Simulation summary

Calculations on HfPdSn (100) deposited on MnO (100) with r2SCAN+rVV10 yield an interface separation energy of 1.06 J m-2, a shortest interfacial contact distance of 2.19 angstrom and an interface dipole potential of 0.438 eV. With r2SCAN+rVV10 with HSE06 band edges, we obtain for YOF (01-12) grown on LiI (111), lattice match 2 a valence band offset ΔEv (positive if lower in LiI) of -2.68 eV and a conduction band offset ΔEc (positive if lower in LiI) of -0.980 eV. Calculations on PbI2 (0001) [4H polytype] deposited on CaAl4O7 (11-1) with r2SCAN+rVV10 yield an interface separation energy of 0.377 J m-2, a shortest interfacial contact distance of 2.18 angstrom and an interface dipole potential of 0.763 eV. Calculations on the YSi/InP (001) interface with DFT (r2SCAN) yield an interface energy per unit area of -0.340 J m-2. With r2SCAN+rVV10, we obtain for Ba5Sb4 (001) deposited on NaCl (100), lattice match 2 an interface separation energy of 0.298 J m-2, a shortest interfacial contact distance of 3.07 angstrom and an interface dipole potential of -0.439 eV. Calculations on SnCaF4 in P4/mmm, #123 with DFT (r2SCAN) yield a ρ of 4.36 g/cc, an energy relative to competing phases of 88 meV atom⁻¹ and an atomisation energy per atom of 4.72 eV/atom. With r2SCAN+rVV10, we obtain for Fm-3m Pt(111) on R-3m Sr3V2O8(0001) a shortest interfacial contact distance of 2.31 angstrom and an interface dipole potential of 3.24 eV. Calculations on Ge (111) grown on CaH2 (001) with r2SCAN+rVV10 with HSE06 band edges yield a valence band offset ΔEv (positive if lower in CaH2) of 1.56 eV and a conduction band offset ΔEc (positive if lower in CaH2) of -1.90 eV.